Relaxed structures from a DFT study of HNMe2 adsorbed on α-cristobalite SiO2(101) with 4.9 OCH3 per nm²

They can include metastable forms and reference structures, such as a clean host or a free molecule. Learned potentials proposed many of the starting structures, and made any amorphous part.

A slab (C10H39NO64Si32), relaxed in r2SCAN+rVV10 with the first 40 atoms held:
146
Lattice="12.8567 0 0 -2.0524 12.6918 0 0 0 31" pbc="T T F"
H 7.08 2.814 5
H 3.353 5.987 5
H -0.375 9.16 5
H 8.755 12.333 5
H 1.73 0.184 5.474
H 10.859 3.357 5.474
H 7.132 6.53 5.474
H 3.405 9.703 5.474
O 5.86 1.102 6.332
O 2.133 4.275 6.332
O 11.262 7.448 6.332
O 7.535 10.621 6.332
Si 6.589 2.542 6.355
Si 2.862 5.715 6.355
Si -0.866 8.888 6.355
Si 8.264 12.061 6.355
Si 2.254 0.294 6.843
O 9.267 0.518 6.773
Si 11.383 3.467 6.843
O 5.539 3.691 6.773
Si 7.656 6.64 6.843
O 1.812 6.864 6.773
Si 3.929 9.813 6.843
O 10.941 10.037 6.773
O 0 2.816 6.898
O 9.129 5.989 6.898
O 5.402 9.162 6.898
O 1.675 12.335 6.898
Si 5.232 0.017 7.345
O 2.383 1.84 7.29
Si 1.505 3.19 7.345
O 11.512 5.013 7.29
Si 10.634 6.363 7.345
O 7.785 8.186 7.29
Si 6.907 9.536 7.345
O 4.058 11.358 7.29
O 7.806 2.577 7.414
O 4.078 5.75 7.414
O 0.351 8.923 7.414
O 9.48 12.096 7.414
Si 9.105 1.718 7.847
Si 5.374 4.892 7.841
Si 1.651 8.065 7.842
Si 10.779 11.236 7.842
O 10.406 2.676 7.865
O 6.681 5.842 7.867
O 2.952 9.023 7.864
O -0.776 12.193 7.865
O 5.269 0.654 8.828
O 1.521 3.823 8.836
O 10.666 6.993 8.835
O 6.936 10.177 8.829
O 8.925 1.126 9.337
O 5.145 4.295 9.321
O 1.475 7.453 9.323
O 10.585 10.617 9.318
Si 4.704 0.391 10.316
O 0.214 2.133 10.329
Si 0.979 3.556 10.334
O 9.384 5.284 10.327
Si 10.123 6.722 10.329
O 5.637 8.458 10.29
Si 6.38 9.893 10.317
O 1.874 11.667 10.306
O 3.679 1.564 10.724
Si 9.525 1.274 10.832
O 7.249 3.764 10.823
Si 5.783 4.443 10.795
O -0.051 4.72 10.775
Si 2.1 7.64 10.802
O 9.083 7.876 10.758
Si -1.645 10.778 10.799
O 5.343 11.049 10.75
O 11.001 0.632 10.935
O 3.559 6.966 10.92
O -0.177 10.113 10.888
O 5.949 5.991 11.224
O 2.247 9.201 11.183
O -1.5 12.338 11.187
Si 12.529 0.992 11.334
O 9.636 2.83 11.269
Si 8.74 4.175 11.297
Si 5.081 7.353 11.331
Si 1.333 10.527 11.307
O 5.919 0.419 11.379
O 2.203 3.6 11.386
O 11.338 6.763 11.392
O 7.604 9.938 11.372
O 8.536 0.495 11.841
Si 3.497 2.744 11.819
O 4.822 3.681 11.845
Si -0.197 5.938 11.833
O 1.092 6.914 11.833
Si 8.9 9.091 11.816
O 10.225 10.025 11.831
Si 5.159 12.252 11.821
O -0.193 1.551 12.844
O 8.722 4.811 12.791
O 5.215 7.985 12.806
O 1.424 11.106 12.816
H 11.333 3.786 13.152
O 3.227 2.187 13.308
O 8.623 8.579 13.324
O 4.869 11.732 13.321
O -0.29 5.463 13.37
H 3.26 5.356 13.478
H 1.102 0.164 13.703
H 4.396 0.521 13.741
H 7.129 3.843 13.722
H 9.691 6.85 13.742
H 6.114 10.102 13.68
H 5.868 6.287 13.827
H 2.515 9.653 13.841
C 8.178 4.104 13.898
C 11.743 4.444 13.919
C 0.261 0.808 13.97
H 1.691 6.961 14.046
C 5.548 7.315 14.021
C 1.628 10.279 13.961
C 4.212 1.533 14.105
H 5.153 2.091 14.1
H 8.742 3.186 14.094
C 9.591 7.877 14.098
H 10.567 8.37 14.053
H 0.757 9.641 14.139
C 5.85 11.066 14.115
H 6.752 11.678 14.21
H 12.305 0.199 14.377
H 2.003 4.567 14.444
H 10.924 4.901 14.479
C 2.79 5.335 14.463
H 6.375 7.854 14.486
H -0.504 3.843 14.595
H 0.594 1.521 14.725
H 4.67 7.31 14.669
H 8.235 4.753 14.772
N 2.3 6.662 14.799
H 1.768 10.935 14.82
H 3.833 1.491 15.126
H 9.246 7.871 15.133
H 5.42 10.907 15.104
H 3.548 5.026 15.191
H 0.711 5.929 16.035
C 1.54 6.657 16.036
H 1.125 7.65 16.223
H 2.201 6.408 16.87

A slab (C10H39NO64Si32), relaxed in r2SCAN+rVV10 with the first 40 atoms held:
146
Lattice="12.8567 0 0 -2.0524 12.6918 0 0 0 31" pbc="T T F"
H 7.08 2.814 5
H 3.353 5.987 5
H -0.375 9.16 5
H 8.755 12.333 5
H 1.73 0.184 5.474
H 10.859 3.357 5.474
H 7.132 6.53 5.474
H 3.405 9.703 5.474
O 5.86 1.102 6.332
O 2.133 4.275 6.332
O 11.262 7.448 6.332
O 7.535 10.621 6.332
Si 6.589 2.542 6.355
Si 2.862 5.715 6.355
Si -0.866 8.888 6.355
Si 8.264 12.061 6.355
Si 2.254 0.294 6.843
O 9.267 0.518 6.773
Si 11.383 3.467 6.843
O 5.539 3.691 6.773
Si 7.656 6.64 6.843
O 1.812 6.864 6.773
Si 3.929 9.813 6.843
O 10.941 10.037 6.773
O 0 2.816 6.898
O 9.129 5.989 6.898
O 5.402 9.162 6.898
O 1.675 12.335 6.898
Si 5.232 0.017 7.345
O 2.383 1.84 7.29
Si 1.505 3.19 7.345
O 11.512 5.013 7.29
Si 10.634 6.363 7.345
O 7.785 8.186 7.29
Si 6.907 9.536 7.345
O 4.058 11.358 7.29
O 7.806 2.577 7.414
O 4.078 5.75 7.414
O 0.351 8.923 7.414
O 9.48 12.096 7.414
Si 9.106 1.718 7.842
Si 5.377 4.89 7.842
Si 1.65 8.064 7.847
Si 10.776 11.238 7.842
O 10.406 2.677 7.865
O 6.678 5.848 7.865
O 2.952 9.022 7.865
O -0.773 12.188 7.867
O 5.265 0.647 8.834
O 1.534 3.831 8.828
O 10.672 7.001 8.828
O 6.922 10.167 8.836
O 8.93 1.107 9.324
O 5.184 4.268 9.317
O 1.467 7.472 9.337
O 10.549 10.643 9.323
Si 4.722 0.381 10.33
O 0.234 2.115 10.289
Si 0.977 3.549 10.317
O 9.323 5.327 10.304
Si 10.104 6.74 10.314
O 5.609 8.489 10.34
Si 6.381 9.908 10.336
O 1.931 11.634 10.332
O -0.06 4.707 10.748
O 9.081 7.916 10.719
Si 9.555 1.3 10.802
O 3.682 1.536 10.755
Si 5.809 4.434 10.798
Si 2.068 7.62 10.831
O -0.204 10.114 10.826
Si -1.671 10.792 10.797
O 5.356 11.078 10.774
O 11.014 0.624 10.922
O 7.277 3.769 10.892
O 3.543 6.974 10.931
O 9.704 2.862 11.176
O 5.955 5.997 11.178
O -1.507 12.34 11.227
Si 12.535 1.01 11.332
Si 8.788 4.185 11.306
Si 5.069 7.338 11.333
O 2.183 9.176 11.265
Si 1.287 10.522 11.299
O 5.937 0.426 11.392
O 2.201 3.595 11.372
O 11.318 6.766 11.378
O 7.606 9.95 11.387
O 8.546 0.58 11.836
Si 3.498 2.749 11.815
O 4.821 3.686 11.832
Si -0.246 5.908 11.82
O 1.078 6.845 11.842
Si 8.899 9.091 11.819
O 10.225 10.028 11.846
Si 5.207 12.294 11.834
O -0.188 1.645 12.806
O 8.884 4.762 12.816
O 1.272 11.153 12.795
O 5.201 7.881 12.851
H 3.882 10.136 13.138
O 3.222 2.234 13.322
O -0.538 5.385 13.319
O 8.627 8.528 13.305
O 5.11 11.816 13.369
H 8.664 11.72 13.46
H 4.288 0.504 13.744
H 0.747 3.782 13.664
H 6.562 6.59 13.748
H 9.81 6.873 13.743
H -0.317 10.182 13.729
H 9.988 3.31 13.828
H -1.557 12.653 13.829
C 0.733 10.44 13.901
C 4.304 10.78 13.912
C 0.149 0.98 14.023
H 5.168 2.024 14.046
C 9.102 3.936 13.959
C 5.613 7.087 13.959
H 9.138 0.61 14.067
C 4.191 1.533 14.096
H 8.233 3.297 14.147
C 0.441 4.724 14.12
C 9.613 7.883 14.107
H 10.55 8.45 14.108
H 1.298 9.521 14.089
H 4.854 6.337 14.203
H 1.319 5.361 14.258
H 7.417 10.903 14.416
C 8.199 11.677 14.447
H 0.959 1.536 14.497
H 3.493 11.221 14.496
H 4.93 10.167 14.562
H 12.123 0.955 14.663
N 9.754 0.302 14.81
H 9.252 4.592 14.816
H 5.746 7.753 14.81
H 0.796 11.085 14.778
H 3.849 1.531 15.132
H -0.012 4.521 15.09
H 9.228 7.836 15.126
H 8.962 11.358 15.164
H 6.126 12.224 16.041
C 9.001 0.267 16.051
H 8.579 1.252 16.259
H 9.669 0.007 16.877

A slab (C10H39NO64Si32), relaxed in r2SCAN+rVV10 with the first 40 atoms held:
146
Lattice="12.8567 0 0 -2.0524 12.6918 0 0 0 31" pbc="T T F"
H 7.08 2.814 5
H 3.353 5.987 5
H -0.375 9.16 5
H 8.755 12.333 5
H 1.73 0.184 5.474
H 10.859 3.357 5.474
H 7.132 6.53 5.474
H 3.405 9.703 5.474
O 5.86 1.102 6.332
O 2.133 4.275 6.332
O 11.262 7.448 6.332
O 7.535 10.621 6.332
Si 6.589 2.542 6.355
Si 2.862 5.715 6.355
Si -0.866 8.888 6.355
Si 8.264 12.061 6.355
Si 2.254 0.294 6.843
O 9.267 0.518 6.773
Si 11.383 3.467 6.843
O 5.539 3.691 6.773
Si 7.656 6.64 6.843
O 1.812 6.864 6.773
Si 3.929 9.813 6.843
O 10.941 10.037 6.773
O 0 2.816 6.898
O 9.129 5.989 6.898
O 5.402 9.162 6.898
O 1.675 12.335 6.898
Si 5.232 0.017 7.345
O 2.383 1.84 7.29
Si 1.505 3.19 7.345
O 11.512 5.013 7.29
Si 10.634 6.363 7.345
O 7.785 8.186 7.29
Si 6.907 9.536 7.345
O 4.058 11.358 7.29
O 7.806 2.577 7.414
O 4.078 5.75 7.414
O 0.351 8.923 7.414
O 9.48 12.096 7.414
Si 9.105 1.718 7.846
Si 5.376 4.891 7.842
Si 1.648 8.065 7.841
Si 10.778 11.237 7.844
O 10.407 2.674 7.865
O 6.679 5.847 7.867
O 2.953 9.017 7.867
O -0.775 12.192 7.865
O 5.265 0.65 8.832
O 1.536 3.826 8.831
O 10.668 6.99 8.836
O 6.943 10.164 8.836
O 8.909 1.123 9.332
O 5.174 4.284 9.323
O 1.431 7.462 9.321
O 10.583 10.632 9.326
Si 4.705 0.376 10.32
O 0.211 2.12 10.288
Si 0.969 3.547 10.317
O 9.371 5.27 10.309
Si 10.11 6.707 10.323
O 5.636 8.467 10.32
Si 6.391 9.897 10.327
O 1.893 11.642 10.302
O 3.675 1.542 10.74
O -0.056 4.717 10.741
O 9.071 7.869 10.742
O 5.36 11.061 10.746
Si 9.523 1.283 10.819
Si 5.775 4.448 10.811
Si 2.054 7.616 10.8
Si -1.656 10.791 10.811
O 10.989 0.616 10.906
O 7.247 3.794 10.916
O 3.52 6.943 10.863
O -0.186 10.129 10.893
O 9.658 2.838 11.234
O 5.913 6.005 11.223
O 2.212 9.169 11.219
O -1.522 12.346 11.223
Si 12.508 1.008 11.317
Si 8.762 4.177 11.333
Si 5.023 7.352 11.302
Si 1.327 10.52 11.313
O 5.918 0.409 11.386
O 2.181 3.578 11.385
O 11.316 6.75 11.4
O 7.601 9.918 11.397
O 8.535 0.515 11.839
Si 3.481 2.734 11.821
O 4.792 3.689 11.841
Si -0.235 5.905 11.828
O 1.078 6.86 11.838
Si 8.906 9.069 11.82
O 10.22 10.015 11.833
Si 5.17 12.259 11.822
O -0.246 1.634 12.801
O 8.847 4.754 12.843
O 5.063 7.96 12.805
O 1.421 11.121 12.814
O 3.218 2.198 13.321
O -0.481 5.372 13.332
O 8.655 8.522 13.32
O 4.896 11.721 13.321
H 7.438 6.121 13.509
H 6.93 4.412 13.592
H 4.393 0.533 13.744
C 7.773 5.101 13.708
H 0.678 3.695 13.751
H 9.946 6.945 13.77
H 6.066 10.062 13.782
H 9.958 1.674 13.916
H 4.774 6.196 13.888
H 3.415 7.346 13.91
C 4.506 7.258 13.91
C -0.03 0.872 13.988
H 1.5 5.261 13.984
H 1.039 9.447 14.003
H 2.733 10.013 13.973
C 1.687 10.329 13.966
H 10.154 12.662 13.998
H 1.022 0.587 14.057
C 4.217 1.548 14.106
H 5.159 2.103 14.082
C 0.552 4.724 14.086
C 9.684 7.945 14.125
H 10.581 8.569 14.117
C 5.898 11.088 14.117
H 6.841 11.64 14.072
H 10.611 3.887 14.315
H 8.137 5.034 14.733
H 12.547 1.508 14.828
H 8.656 2.445 14.844
H 4.901 7.702 14.824
H 1.493 10.945 14.845
C 9.72 2.15 14.868
H 3.853 1.51 15.133
N 10.631 3.251 15.105
H 0.245 4.721 15.13
H 9.305 7.878 15.145
H 5.542 11.081 15.148
H 9.834 1.403 15.66
C 10.342 3.964 16.332
H 9.286 4.268 16.439
H 10.96 4.862 16.393
H 10.581 3.331 17.192

A slab (C10H39NO64Si32), relaxed in r2SCAN+rVV10 with the first 40 atoms held:
146
Lattice="12.8567 0 0 -2.0524 12.6918 0 0 0 31" pbc="T T F"
H 7.08 2.814 5
H 3.353 5.987 5
H -0.375 9.16 5
H 8.755 12.333 5
H 1.73 0.184 5.474
H 10.859 3.357 5.474
H 7.132 6.53 5.474
H 3.405 9.703 5.474
O 5.86 1.102 6.332
O 2.133 4.275 6.332
O 11.262 7.448 6.332
O 7.535 10.621 6.332
Si 6.589 2.542 6.355
Si 2.862 5.715 6.355
Si -0.866 8.888 6.355
Si 8.264 12.061 6.355
Si 2.254 0.294 6.843
O 9.267 0.518 6.773
Si 11.383 3.467 6.843
O 5.539 3.691 6.773
Si 7.656 6.64 6.843
O 1.812 6.864 6.773
Si 3.929 9.813 6.843
O 10.941 10.037 6.773
O 0 2.816 6.898
O 9.129 5.989 6.898
O 5.402 9.162 6.898
O 1.675 12.335 6.898
Si 5.232 0.017 7.345
O 2.383 1.84 7.29
Si 1.505 3.19 7.345
O 11.512 5.013 7.29
Si 10.634 6.363 7.345
O 7.785 8.186 7.29
Si 6.907 9.536 7.345
O 4.058 11.358 7.29
O 7.806 2.577 7.414
O 4.078 5.75 7.414
O 0.351 8.923 7.414
O 9.48 12.096 7.414
Si 9.103 1.718 7.841
Si 5.376 4.89 7.842
Si 10.777 11.239 7.84
O 10.407 2.673 7.866
O 6.678 5.847 7.866
Si 1.651 8.065 7.851
O 2.953 9.021 7.864
O -0.774 12.191 7.867
O 5.273 0.648 8.835
O 1.537 3.827 8.831
O 10.663 7 8.831
O 6.939 10.164 8.834
O 8.896 1.115 9.322
O 5.178 4.266 9.316
O 1.478 7.479 9.345
O 10.551 10.643 9.32
Si 4.72 0.375 10.327
O 0.217 2.126 10.295
Si 0.976 3.554 10.319
O 9.324 5.312 10.299
Si 10.097 6.732 10.317
O 5.606 8.49 10.333
Si 6.378 9.909 10.324
O 1.944 11.624 10.316
O 3.68 1.536 10.74
O -0.056 4.715 10.745
O 9.071 7.902 10.738
O 5.36 11.089 10.734
Si 9.527 1.281 10.798
Si 5.796 4.432 10.799
Si 2.06 7.647 10.849
O -0.205 10.131 10.839
Si -1.67 10.8 10.794
O 10.991 0.604 10.864
O 7.265 3.769 10.895
O 3.535 6.997 10.974
O 9.681 2.84 11.196
O 5.942 5.996 11.173
O -1.523 12.351 11.226
Si 12.497 1.007 11.3
Si 8.779 4.176 11.305
Si 5.071 7.345 11.336
O 2.173 9.198 11.277
Si 1.287 10.548 11.323
O 5.927 0.426 11.404
O 2.19 3.579 11.385
O 11.309 6.76 11.383
O 7.593 9.946 11.39
O 8.547 0.537 11.84
Si 3.493 2.733 11.817
O 4.807 3.685 11.834
Si -0.248 5.912 11.822
O 1.068 6.855 11.846
Si 8.896 9.099 11.817
O 10.213 10.042 11.836
Si 5.183 12.275 11.824
O 12.547 1.628 12.795
O 8.875 4.773 12.809
O 1.243 11.249 12.779
O 5.247 7.876 12.861
O 3.222 2.198 13.318
O -0.539 5.375 13.317
O 8.636 8.568 13.32
O 4.954 11.721 13.326
H -0.642 10.827 13.557
H 0.526 3.639 13.732
H 6.8 6.753 13.672
H 9.805 6.893 13.726
H 4.362 0.514 13.758
H 6.136 10.072 13.786
C 0.413 10.802 13.846
H 10.14 3.511 13.866
C 5.785 7.071 13.913
H 6.951 11.644 13.936
H 10.203 12.574 13.909
C -0.121 0.863 13.979
C 9.154 3.973 13.954
H 3.715 9.057 13.967
C 4.215 1.539 14.103
H 5.169 2.073 14.058
H 8.397 3.193 14.084
C 0.423 4.662 14.094
H 1.399 5.153 14.06
H 5.157 6.195 14.093
C 9.635 7.905 14.096
H 10.58 8.456 14.072
C 6.005 11.115 14.081
H 0.946 0.73 14.165
H 2.714 6.993 14.169
H 0.704 9.795 14.152
N 2.927 9.016 14.603
H 0.562 11.483 14.685
H 12.29 1.413 14.809
H 9.143 4.628 14.825
H 5.806 7.685 14.814
C 2.695 7.656 15.035
H 3.865 1.53 15.136
H 0.071 4.652 15.126
H 9.276 7.861 15.125
H 5.728 11.163 15.134
H 3.278 10.944 15.299
H 1.702 7.577 15.491
C 3.09 9.946 15.697
H 3.427 7.285 15.775
H 2.169 9.982 16.287
H 3.909 9.681 16.391

A slab (C10H39NO64Si32), relaxed in r2SCAN+rVV10 with the first 40 atoms held:
146
Lattice="12.8567 0 0 -2.0524 12.6918 0 0 0 31" pbc="T T F"
H 7.08 2.814 5
H 3.353 5.987 5
H -0.375 9.16 5
H 8.755 12.333 5
H 1.73 0.184 5.474
H 10.859 3.357 5.474
H 7.132 6.53 5.474
H 3.405 9.703 5.474
O 5.86 1.102 6.332
O 2.133 4.275 6.332
O 11.262 7.448 6.332
O 7.535 10.621 6.332
Si 6.589 2.542 6.355
Si 2.862 5.715 6.355
Si -0.866 8.888 6.355
Si 8.264 12.061 6.355
Si 2.254 0.294 6.843
O 9.267 0.518 6.773
Si 11.383 3.467 6.843
O 5.539 3.691 6.773
Si 7.656 6.64 6.843
O 1.812 6.864 6.773
Si 3.929 9.813 6.843
O 10.941 10.037 6.773
O 0 2.816 6.898
O 9.129 5.989 6.898
O 5.402 9.162 6.898
O 1.675 12.335 6.898
Si 5.232 0.017 7.345
O 2.383 1.84 7.29
Si 1.505 3.19 7.345
O 11.512 5.013 7.29
Si 10.634 6.363 7.345
O 7.785 8.186 7.29
Si 6.907 9.536 7.345
O 4.058 11.358 7.29
O 7.806 2.577 7.414
O 4.078 5.75 7.414
O 0.351 8.923 7.414
O 9.48 12.096 7.414
Si 9.102 1.716 7.843
Si 5.378 4.892 7.843
Si 1.65 8.066 7.843
Si 10.778 11.239 7.84
O 10.405 2.676 7.863
O 6.681 5.849 7.865
O 2.954 9.017 7.866
O -0.776 12.194 7.867
O 5.264 0.654 8.825
O 1.526 3.801 8.845
O 10.665 7.008 8.828
O 6.945 10.162 8.833
O 8.903 1.095 9.311
O 5.19 4.305 9.332
O 1.453 7.468 9.33
O 10.582 10.637 9.327
Si 4.753 0.416 10.339
Si 0.989 3.571 10.348
Si 10.132 6.763 10.325
Si 6.381 9.996 10.34
O 0.198 2.166 10.413
O 9.367 5.348 10.367
O 5.678 8.541 10.422
O 1.921 11.687 10.367
O 3.704 1.595 10.719
O 9.1 7.933 10.748
O 5.376 11.178 10.701
Si 9.507 1.268 10.798
Si 5.823 4.486 10.809
O -0.022 4.763 10.755
Si 2.099 7.648 10.8
Si -1.615 10.82 10.79
O 10.984 0.598 10.874
O 7.29 3.82 10.888
O 3.566 6.98 10.866
O -0.153 10.158 10.852
O 9.712 2.843 11.134
O 5.966 6.044 11.213
O 2.246 9.201 11.207
O -1.491 12.375 11.2
Si 12.475 0.988 11.347
Si 8.811 4.165 11.311
Si 5.064 7.382 11.344
Si 1.349 10.54 11.339
O 5.954 0.491 11.39
O 2.211 3.614 11.407
O 11.364 6.834 11.368
O 7.645 10.051 11.375
Si 3.534 2.775 11.807
O 4.834 3.742 11.845
Si -0.205 5.971 11.814
Si 8.922 9.167 11.765
O 10.262 10.07 11.848
O 8.525 0.589 11.857
O 1.126 6.894 11.854
Si 5.16 12.268 11.933
O 12.452 1.442 12.91
O 8.917 4.668 12.853
O 5.065 7.912 12.878
O 1.317 11.039 12.878
O 3.288 2.231 13.313
O -0.514 5.45 13.317
O 8.632 8.647 13.297
H 9.54 6.77 13.404
O 4.989 11.672 13.355
H 4.488 0.554 13.65
H 0.484 3.66 13.667
H 3.461 6.833 13.662
H 10.212 3.325 13.77
H 8.733 11.952 13.75
H -1.614 12.449 13.812
C 9.236 3.793 13.928
C 4.476 7.155 13.923
C 9.526 7.721 13.936
H 3.101 10.65 13.872
H 6.949 12.174 13.855
C 0.337 0.836 13.963
H 1.337 1.27 14.021
H 5.238 2.112 14.046
H 8.477 3.013 14.039
H 1.418 5.126 14.04
H 10.54 8.128 13.983
H 1.871 9.343 13.958
C 2.033 10.425 13.954
C 4.301 1.548 14.057
C 0.421 4.676 14.062
H 5.076 6.269 14.152
H 7.791 9.909 14.262
C 7.865 11.964 14.408
H 9.271 4.391 14.84
H 4.417 7.791 14.807
H 12.658 1.022 14.897
H 9.154 7.543 14.945
H 5.625 10.73 14.885
H 1.638 10.844 14.882
N 7.708 10.614 15.022
H 3.949 1.461 15.086
H 0.072 4.637 15.095
H 8.011 12.687 15.211
H 9.757 10.371 15.416
C 6.367 10.461 15.651
H 6.266 9.431 15.992
C 8.816 10.323 15.96
H 8.679 9.33 16.381
H 6.312 11.145 16.499
H 8.801 11.068 16.753

A slab (C8H32O64Si32), relaxed in r2SCAN+rVV10 with the first 40 atoms held:
136
Lattice="12.8567 0 0 -2.0524 12.6918 0 0 0 27" pbc="T T F"
H 7.08 2.814 5
H 3.353 5.987 5
H -0.375 9.16 5
H 8.755 12.333 5
H 1.73 0.184 5.474
H 10.859 3.357 5.474
H 7.132 6.53 5.474
H 3.405 9.703 5.474
O 5.86 1.102 6.332
O 2.133 4.275 6.332
O 11.262 7.448 6.332
O 7.535 10.621 6.332
Si 6.589 2.542 6.355
Si 2.862 5.715 6.355
Si -0.866 8.888 6.355
Si 8.264 12.061 6.355
Si 2.254 0.294 6.843
O 9.267 0.518 6.773
Si 11.383 3.467 6.843
O 5.539 3.691 6.773
Si 7.656 6.64 6.843
O 1.812 6.864 6.773
Si 3.929 9.813 6.843
O 10.941 10.037 6.773
O 0 2.816 6.898
O 9.129 5.989 6.898
O 5.402 9.162 6.898
O 1.675 12.335 6.898
Si 5.232 0.017 7.345
O 2.383 1.84 7.29
Si 1.505 3.19 7.345
O 11.512 5.013 7.29
Si 10.634 6.363 7.345
O 7.785 8.186 7.29
Si 6.907 9.536 7.345
O 4.058 11.358 7.29
O 7.806 2.577 7.414
O 4.078 5.75 7.414
O 0.351 8.923 7.414
O 9.48 12.096 7.414
Si 9.104 1.718 7.844
Si 5.377 4.891 7.844
Si 1.65 8.064 7.844
Si 10.778 11.237 7.844
O 10.407 2.674 7.865
O 6.679 5.847 7.865
O 2.952 9.021 7.865
O -0.775 12.193 7.865
O 5.26 0.653 8.831
O 1.532 3.826 8.831
O 10.661 6.999 8.831
O 6.934 10.172 8.831
O 8.91 1.115 9.328
O 5.18 4.287 9.326
O 1.456 7.463 9.328
O 10.582 10.634 9.326
Si 4.69 0.405 10.319
O 0.189 2.159 10.319
Si 0.962 3.578 10.319
O 9.318 5.332 10.317
Si 10.091 6.75 10.319
O 5.59 8.505 10.32
Si 6.364 9.924 10.319
O 1.864 11.678 10.317
O 3.669 1.585 10.724
O -0.058 4.758 10.725
O 9.071 7.93 10.725
O 5.344 11.104 10.725
Si 9.518 1.291 10.815
Si 5.79 4.463 10.813
Si 2.063 7.638 10.816
Si -1.665 10.809 10.813
O 10.983 0.623 10.92
O 7.255 3.794 10.914
O 3.529 6.971 10.922
O -0.2 10.14 10.913
O 9.664 2.853 11.204
O 5.938 6.024 11.2
O 2.209 9.2 11.206
O -1.517 12.37 11.201
Si 12.5 1.02 11.323
Si 8.771 4.194 11.32
Si 5.047 7.366 11.324
Si 1.315 10.541 11.32
O 5.901 0.443 11.387
O 2.174 3.615 11.387
O 11.303 6.788 11.387
O 7.577 9.961 11.387
O 8.519 0.548 11.845
Si 3.479 2.77 11.814
O 4.793 3.72 11.843
Si -0.248 5.943 11.814
O 1.064 6.894 11.844
Si 8.881 9.116 11.814
O 10.195 10.066 11.844
Si 5.154 12.29 11.815
O -0.246 1.606 12.83
O 8.874 4.783 12.826
O 5.16 7.949 12.831
O 1.416 11.133 12.825
O 3.204 2.22 13.308
O -0.524 5.394 13.308
O 8.605 8.567 13.308
O 4.877 11.741 13.308
H 4.378 0.553 13.725
H 0.653 3.729 13.723
H 9.778 6.898 13.723
H 6.053 10.074 13.721
H 6.408 6.633 13.845
H 0.987 0.288 13.859
H 10.073 3.454 13.879
H 2.598 9.801 13.895
C 0.028 0.798 13.97
C 9.117 3.974 13.972
C 5.45 7.143 13.969
C 1.64 10.322 13.973
H 12.095 0.057 14.126
C 4.196 1.563 14.096
H 5.136 2.123 14.088
H 8.317 3.24 14.112
C 0.468 4.737 14.096
H 1.406 5.299 14.091
H 4.663 6.402 14.136
C 9.596 7.908 14.096
H 10.536 8.466 14.09
H 0.838 9.589 14.101
C 5.868 11.082 14.096
H 6.807 11.643 14.094
H 0.072 1.457 14.838
H 9.151 4.632 14.84
H 5.507 7.803 14.834
H 1.662 10.98 14.843
H 3.822 1.513 15.119
H 0.092 4.684 15.118
H 9.221 7.856 15.118
H 5.491 11.025 15.118
